Calculated properties

Crystal  Symmetry  System  Method  Remark  Result
Sc₃InN₄  C2/m, monoclinic  -  DFT (PBE)  -  electron effective mass 0.37 m_e
TiSi₂O₆  C222, orthorhombic  -  HSE03  -  calculated widest gap near the Fermi level 5.769 eV; calculated gap between filled and empty levels 5.769 eV
Ge₂Sb₄Se₃Te₅  Cm, monoclinic  -  r2SCAN+rVV10  -  hole mass (harmonic mean over directions) 1.967 m_e
GeSi₂N₄  P2₁/m, monoclinic  (010) facet, film thickness 7.4 Å  DFT (PBE)  -  ionization potential 5.84 eV
In₂GaAlO₆  P6̄m2, hexagonal  substitutional Si impurity at the Al site (Si(Al)), substituted fraction x = 1/4  DFT (PBEsol)  -  substitution energy 1.90 eV
6R-CaSi₂  -  -  DFT-LDA  -  density of states within about 0.4 eV of the Fermi level 0.193 states/eV per atom
BaPtP  P213  neutral O interstitial, 24-atom cell, from the pure elements  PW91  doubtful: it includes the strain energy of another functional's geometry  formation energy -2.47 eV
LuRu₂Si₂  I4/mmm, tetragonal  substitutional In impurity at the Si site (In(Si)), substituted fraction x = 1/10  optB88-vdW  doubtful: it includes the strain energy of another functional's geometry  substitution energy 2.58 eV
GeSi14C  P3m1  neutral Si vacancy (site 3 of 14), 48-atom cell, from the pure elements  DFT (PBEsol)  -  formation energy 2.77 eV
Mg6S2Se3Te  Pm  -  r2SCAN meta-GGA  -  mean distance from Mg to its 4 nearest neighbours 2.570 Å
RbSrCO₃F  P6̄m2, hexagonal  -  DFT (PBEsol)  -  formation energy -2.49 eV/atom
SrMg₂Bi₂  P3̄m1, trigonal  (112̄0) facet, film thickness 4.8 Å  HSE06@PBE  -  calculated band gap 1.75 eV
SnGeS₂  Pmc2₁, orthorhombic  two-dimensional crystal, thickness of 5 layers  rVV10  doubtful  ionization potential 3.50 eV
orthorhombic WP  -  (100) facet, film thickness 8.5 Å  DFT (PBEsol)  -  density of states within about 0.2 eV of the Fermi level 0.546 states/eV per atom
ZrSnSe₂Te₂  Pm, monoclinic  two-dimensional crystal, 1 layer thick  PBE+D3(BJ)  -  density of states within about 0.2 eV of the Fermi level 0.257 states/eV per atom
YSc₂InN₄  I4/mmm, tetragonal  (100) facet, film thickness 11.6 Å  DFT (PBEsol)  -  mean distance to the nearest neighbour 2.245 Å; distance between the film's outermost nuclei 9.447 Å; shortest distance between two atoms 2.169 Å
Ni2PClBr2  Pmm2  sheet, 2 layers  PBE+D3(BJ)  doubtful  work function 5.57 eV
CdZn₂In₂O₆  R3m, rhombohedral  substitutional Al impurity at the Zn site (Al(Zn)) (site 1 of 2), substituted fraction x = 1/8  r2SCAN meta-GGA  -  substitution energy -3.84 eV
Ga₃NAs₂  Imm2, orthorhombic  (100) facet, film thickness 5.7 Å  DFT (PBE)  -  ionization potential 5.14 eV
Co4HfZrSi4  C2/m  (010) surface, 5.6 Å film  DFT (PBE)  -  mean distance to the nearest neighbour 2.335 Å; distance between the film's outermost nuclei 4.054 Å; shortest distance between two atoms 2.181 Å
TaW₂N₃  Pm, monoclinic  -  rev-vdW-DF2  -  density of states within about 0.4 eV of the Fermi level 0.464 states/eV per atom
PdSi  Pmmn, orthorhombic  (001) facet, film thickness 10.0 Å  vdW-DF  -  work function 3.92 eV
GeSnO₄  P2₁/c, monoclinic  (001) facet, film thickness 7.7 Å  revPBE  -  ionization potential 6.89 eV
Sc2AlGaO6  Cm  -  DFT (PBEsol)  -  electron effective mass 0.53 m_e